Calculated properties

Compound; Symmetry; Case; lab value; Theory; Remark; Work function [eV]
Y3Pt2Ni; -; (110) film, about 12 Å thick ({110} on the underlying cubic axes), with Ir for the outermost Pt; -; HSE03; -; 3.35
In₆PSb₅; C2/m, monoclinic; (100)-oriented surface, 12.9 Å thick film; -; HSE06 hybrid DFT; doubtful: this k-mesh is coarse for a metal; 4.56
La₅NS₄; R-3m, rhombohedral; (11-20)-oriented surface, 4.0 Å thick film; -; r2SCAN+SOC; -; 2.29
Mg₈Au₃Sn₂; Cmmm, orthorhombic; (010)-oriented surface, 13.7 Å thick film; -; r2SCAN meta-GGA; -; 4.49
Pd₃Cu; P6₃/mmc, hexagonal; (0001)-oriented surface, 8.9 Å thick film; -; DFT-LDA; -; 5.52
Zr₈Sn; -; slab cut parallel to the (110) plane, around 14 Å thick, {100} surface in the parent cubic setting, substitutional Hf on the outermost Zr sites; -; DFT (PBEsol); -; 4.17
SrPdSi; P2₁3, cubic; (001)-oriented surface, 6.5 Å thick film; -; DFT (PBEsol); -; 3.41
PdAuAl4; P4/mmm; (101) surface, 10.3 Å film; -; DFT-LDA; -; 4.29
Sc₈Te; P-62m, hexagonal; (10-10)-oriented surface, 14.5 Å thick film; -; HSE03; doubtful: the differences between the cells may be largely numerical noise or rounding; 3.40
silicon monotelluride (SiTe); R-3m, rhombohedral; freestanding sheet, thickness of 2 layers; -; DFT-LDA; doubtful; 4.10
Sc₆Ag₅Sn; -; slab cut parallel to the (001) plane, around 7 Å thick, {110} surface in the parent cubic setting, substitutional Cd on the outermost Ag sites; -; r2SCAN meta-GGA; -; 4.07
AgIn₈; I4/mmm, tetragonal; (101)-oriented surface, 8.2 Å thick film; -; HSE06 hybrid DFT; doubtful: the cells may differ in a second way, such as a distortion that only some of them made, so their differences needn't come from the stated change; 3.78
MoRh₄Pt₄; I4/mmm, tetragonal; (100)-oriented surface, 4.1 Å thick film; -; r2SCAN+SOC; -; 5.25
Ti₃Ga₂N; P4₁32, cubic; (001)-oriented surface, 5.1 Å thick film; -; r2SCAN+rVV10; -; 3.74
Gd2CoAl4Ge2; I4/mmm; (101) surface, 8.0 Å film; -; vdW-DF2; -; 4.10
ZrMnP; Pnma, orthorhombic; (010)-oriented surface, 7.2 Å thick film; -; DFT (PBEsol); -; 4.01
YMnFeSi₂; I-4m2, tetragonal; (100)-oriented surface, 3.8 Å thick film; -; r2SCAN meta-GGA; doubtful; 3.78
Au₃InGaSb; P2₁/m, monoclinic; (100)-oriented surface, 7.7 Å thick film; -; r2SCAN meta-GGA; doubtful; 4.39
LaTi₂Ga₄; I4/mmm, tetragonal; (100)-oriented surface, 6.8 Å thick film; -; r2SCAN+SOC; -; 4.32
Ta₃Al₂C; P4₁32, cubic; (001)-oriented surface, 3.5 Å thick film; -; r2SCAN+SOC; -; 3.98
PdNi₂Al₃; P4/mmm, tetragonal; (110)-oriented surface, 4.1 Å thick film; -; HSE03; -; 4.80
HfPd₆Zn₅; Cmmm, orthorhombic; (010)-oriented surface, 6.0 Å thick film; -; rev-vdW-DF2; -; 4.58
LaPdAuSn2; P4/nmm; (100) surface, 4.6 Å film; -; HSE12; -; 4.24
W2C; P-31m; (11-20) surface, 7.8 Å film; W2C (phase not stated): work function 4.58 eV (Richardson value, A = 190 A/cm2K2, thermionic emission); BEEF-vdW; -; 4.23
PdS; P42/mmc; (101) surface, 6.0 Å film; -; TASK; -; 5.84
Ir₂O₂F₃; -; slab cut parallel to the (001) plane, ~11 Å thick, indexed on the ordered crystal's axes, outermost F replaced by Br; -; DFT (PBEsol); -; 5.95
TiRh2; -; (010) film, about 12 Å thick, with Hf for the outermost Ti; -; DFT (PBEsol); -; 4.73
RhCu₅; P4/mmm, tetragonal; (110)-oriented surface, 7.3 Å thick film; -; vdW-DF-cx; -; 4.75
Au₂GaTe₃; Cc, monoclinic; (010)-oriented surface, 19.7 Å thick film; -; r2SCAN+SOC; -; 5.09
Ba₅ZnIn₂; Pbam, orthorhombic; (010)-oriented surface, 7.1 Å thick film; -; r2SCAN meta-GGA; -; 2.13
iron monoaluminide (FeAl); Imma, orthorhombic; (110)-oriented surface, 9.6 Å thick film; -; rMS-RPBEl; -; 4.18
ScAu₃; Pmmn, orthorhombic; (100)-oriented surface, 7.2 Å thick film; -; DFT (PBEsol); -; 4.53